Simulation summary

| crystal | space group | case | theory | remark | result |
|---|---|---|---|---|---|
| tetragonal magnesium aluminum oxide MgAl2O4 | I41/amd | point defect Se_Al, substituted fraction x = 1/8 | HSE06 hybrid DFT | - | calculated max. energy gap near EF 2.091 eV; calculated occupied-unoccupied gap 2.091 eV; total spin moment ms of the cell 1 Bohr magnetons; largest atomic spin magnetic moment 0.457 Bohr magnetons |
| 6R-TaSe2 | - | point defect Co_Ta (site 2 of 2), substituted fraction x = 1/8 | rVV10 | doubtful | substitution energy E_sub 1.72 eV |
| cubic barium iridium oxide Ba2IrO6(111) surface | Fm-3m | 14.0 Å thick layer | MACE-MPA-0 (machine-learned potential) | - | surface formation energy 0.25 J/m² |
| Zr6CN5 | C2/m | As substituting for N (site 2 of 3), 6.67% As | DFT-LDA | - | DOS within ~0.4 eV of EF 0.306 states/eV per atom |